First-principles data

1. a single In adatom on bare θ-TaN(0001), ending in Ta: rev-vdW-DF2 (remark: the same calculation in r2SCAN+rVV10 missed its lab check on barriers) hopping diffusion barrier in the easiest direction 0.080 eV
2. vitreous CaMgSi2O6, reaction Mg-O + NH3 → Mg-NH2 + H-O of one molecule with one Mg-O bond, one representative 1.99 Å Mg–O bond, attacked Mg bonded to 5 O, leaving O bonded to 1 Si, 1 Mg and 1 Ca at 101° and 114° to the bond: r²SCAN on r²SCAN+rVV10 geometries (remark: the same calculation in r2SCAN+rVV10 missed its lab check on reaction energies; a learned potential made the glass; other bonds change too; the search is unsure in glasses with a metal; the product is barely a minimum) reaction energy (from the free gas and the empty glass, negative if favourable) 2.11 eV
3. HfSiO4 in I41/amd, P on Si's site next to Ti on Hf's site, charge -1, spin 1, about Cs symmetry, nucleus: O with 1 Si at 1.60 Å, 1 Hf at 2.16 Å and 1 Ti at 2.19 Å, 2.19 Å from the atom with the most spin, mean of 2 alike: HSE06 isotropic ¹⁷O hyperfine coupling a 2.33 MHz, axial ¹⁷O hyperfine coupling b (A∥ = a + 2b) 0.47 MHz, quadrupole coupling eQVzz/h of ¹⁷O -2.80 MHz, field-gradient asymmetry η 0.78, net spin on the atom (in its Voronoi cell) 0.024 electrons, net s spin on the atom (in its PAW sphere) -0.001 electrons
4. wurtzite GaN in P63mc, F on N's site next to S on N's site, net spin 1 μB at charge +2 and 0 μB at charge +1: r2SCAN (remark: one charge is never the lowest (negative U); the pair isn't bound at some charges; from an extrapolated curve; such barriers missed their lab check, and real ones can be far lower) classical capture barrier from the configuration-coordinate curves (hole capture at charge +1) 0.00 eV
5. aqueous cleavage of the Si-Si bond of Si(OH)-Si at a corner of a ten-atom cage cut from silicon and capped with H, as on a (111) face (a cluster model of silicon) by water (helped by H3PO4), associative pathway, 3 additional explicit waters, etchant concentration 1 mol/L: ωB97M-V/C-PCM//B3LYP-D4 (remark: this method missed its lab check) Gibbs energy barrier at 25 °C (largest rise from the reactants or any minimum reached first) 102.4 kJ/mol, log10 of the Eyring rate per bond in s⁻¹ (25 °C, 1 mol/L of etchant) -5.2
6. wurtzite aluminum nitride in P63mc, Ge-Ca pair (GeAl–CaAl), charge -1, spin 1/2, about C1 symmetry, nucleus: Ge with 4 N at 1.88 to 2.01 Å, part of the defect and with the most spin: HSE06 (remark: this charge is never the stable one; the isotropic part lacks core polarization) principal ⁷³Ge hyperfine value (smallest in size) -469 MHz, principal ⁷³Ge hyperfine value (middle in size) -469 MHz, principal ⁷³Ge hyperfine value (largest in size) -500 MHz
7. reaction Rh(C2H4)2(Cp)* → Rh(C2H4)(Cp)* + C2H4* on Rh(111) precovered with 5.1 O per nm², cell cross-section 1.57 nm^2: harmonic transition-state theory on rev-vdW-DF2 (remark: this method missed its lab check on clean surfaces' barriers; any barrier to entering the layer is left out; only an estimate, as no saddle converged; may be too fast, as any rise to the separated fragments isn't counted) log10 of the reaction probability per collision from the gas (300 °C, if the layer doesn't block it) -4.0
8. HI adsorbed on Ru(0001) precovered with 11.8 F per nm², 1.02 nm² cell: RPBE//rev-vdW-DF2 (remark: the same calculation in rev-vdW-DF2 missed its lab check on clean surfaces; an adsorbed state may be short-lived) change in adsorption energy from the clean surface (positive if weaker) 0.63 eV
9. bixbyite indium oxide, Na substituting for In (NaIn), In site with C2 symmetry, charge state -2, free-carrier scattering neglected, defect concentration 1 × 10²⁰ cm⁻³: PBEsol (partly with r²SCAN force constants) + T-matrix and Boltzmann transport (remark: the same calculation in r2SCAN missed its lab check on dopants that give free carriers; the defect's scattering is probably a little low; the change in the bonds probably reaches beyond the atoms calculated) mean phonon-defect scattering rate (0.5 THz) 0.030 ns⁻¹, mean phonon-defect scattering rate (1 THz) 0.43 ns⁻¹, mean phonon-defect scattering rate (1.5 THz) 2.0 ns⁻¹, mean phonon-defect scattering rate (2 THz) 6.2 ns⁻¹, mean phonon-defect scattering rate (3 THz) 27 ns⁻¹, mean phonon-defect scattering rate (4 THz) 59 ns⁻¹
10. sapphire (alumina), Y-Cl pair (YAl–ClO), charge state +2, total spin 1/2, approximate point group C1: PBEsol on HSE06 geometries net spin on all the Al atoms -0.01 electrons, net spin on all the Cl atoms 0.01 electrons, net spin on all the O atoms 0.99 electrons, net spin on all the Y atoms 0.01 electrons
11. Si0.5Ge0.5(100)-(2×1), with one Cl on each dimer atom, N atom (bonded to 3 H, and to Si of the surface; donating 2 H bonds to Cl) of intact adsorbed NH3, coverage 0.82 per nm²: HSE06 ΔSCF on r²SCAN+rVV10 geometries (remark: one random arrangement of the alloy) core-level N 1s binding energy (from the vacuum level of the adsorbate-free surface, calibrated to one measured line) 405.66 eV
12. Cu in Fm-3m, solute Sb on the (111) surface, unreconstructed, with the B step (close-packed, with a triangular microfacet), on the vicinal (332) surface with terraces 11.7 Å wide, one Sb per 7.6 Å of step, with Sb as an adatom on the terrace, in an fcc hollow: PBEsol height above the unrelaxed terrace 1.93 Å, shortest Sb-Cu distance 2.50 Å